Computed values

[LDA on r²SCAN+rVV10 geometries] freestanding (011)-oriented Hf0.5Zr0.5O2 thin film 12 cation layers thick, cut from the ferroelectric orthorhombic Pca2_1 phase, polar axis c, Hf and Zr in alternate planes, with 3 H2O taken up on each face and 1 × (H⁺ taken off on the positive face and H⁺ added on the negative face) per 37 Å² cell (remark: not checked against measurements; some molecules are loosely bound and turn easily; sensitive to the arrangement of H): vacuum level of the positively polarized surface relative to the negatively polarized surface = -0.60 eV
[LDA on r²SCAN+rVV10 geometries] free-standing (101)-oriented film of polar orthorhombic HfO2 (Pmn21, 6 cation layers thick), indexed on a 3.4 × 5.1 × 3.8 Å cell, with 1 H2O taken up on each face per 26 Å² cell, faces named by its polarization as cut (remark: not checked against measurements; the film left that phase as it relaxed, and what it became depends on the search; sensitive to the arrangement of H): vacuum level of the positively polarized surface relative to the negatively polarized surface = -0.32 eV